Computed values

## rutile SnO2, nearest-neighbor Nb_Sn–N_O pair, charge 0, Cs symmetry
PBEsol at r2SCAN's lattice results
N–Nb bond length at the defect: 1.871 Å